{"formula": "a-In–Ga–Zn–O with cation ratio In:Ga:Zn = 5:1:6", "case": "In atom (with a share of the trapped electrons; neighbours O at 2.11, 2.14, 2.23 and 2.51 Å; nearest metal Zn at 2.83 Å; 1.56 Å from the defect) at an O vacancy with one H 3.3 Å away (charge -1; as H on metal; the missing O was bonded to 2 In and 2 Zn; the metals nearest to the vacant site are In at 1.6 Å, Zn at 1.8 Å, Zn at 2.0 Å, Zn at 2.3 Å and Zn at 3.6 Å)", "xc": "HSE06 on r2SCAN geometries", "remark": "such values missed their lab check, which had only other elements; a learned potential made the glass; it may ionize in a larger cell; metals trap two of the electrons, and in HSE06 such forms are almost never as stable as charge +1", "nuclear quadrupole interaction constant C_Q(¹¹⁵In) [MHz]": 293, "EFG asymmetry parameter η": 0.43}
{"formula": "a-In-Ga-O (cation ratio In:Ga = 2:1)", "case": "24 Ga atoms, defect-free, melt-quenched sample 8", "xc": "r2SCAN", "remark": "such values missed their lab check; a learned potential made the glass", "site-averaged absolute value of C_Q for ⁷¹Ga (all Ga sites) [MHz]": 15.0, "⟨abs(C_Q)⟩ of ⁷¹Ga over the 10 sites with 4 Ga–O bonds each [MHz]": 14.7, "⟨abs(C_Q)⟩ of ⁷¹Ga over the 12 sites with 5 Ga–O bonds each [MHz]": 13.8}
{"formula": "clean germanium (100) surface with p(2×2) dimer buckling", "case": "band of the symmetric C-H stretch of CH2 bonded to C and N (the higher in wavenumber of 2 such; 2 modes per cell) at the reacting site after the step Hf(NEtMe)4 → Hf(NEtMe)3* + NEtMe*, cell area 1.3 nm²", "xc": "PBEsol", "remark": "not checked against measurements; another conformer than in r2SCAN+rVV10; the product may have lower forms", "infrared band strength per cell for out-of-plane polarisation [km/mol]": 22}
{"formula": "amorphous In2O3", "case": "O atom (bonded to 3 In; to 4 In without the defect; 2.52 Å from the defect) at an O vacancy (charge +2; the missing O was bonded to 3 In; nearest metals In at 2.1 Å, In at 2.2 Å, In at 2.5 Å, In at 3.4 Å and In at 3.8 Å)", "xc": "LAK on r2SCAN geometries", "remark": "such values missed their lab check; a learned potential made the glass", "NQCC C_Q for ¹⁷O [MHz]": 3.89}